First-principles data

r2SCAN run on Sn2SiGeO8 (Pmmm), uniaxial [100] strain of -0.5% finished: volume = 10.4 A^3/atom
WC run on chalcopyrite-type zinc silicon diphosphide finished: volume = 18.8 A^3/atom